First-principles data

When BiO<sub>7</sub>SbTe<sub>2</sub> (space group C2, #5) is calculated with HSE06, the atomic volume is 17.3 Å3/atom.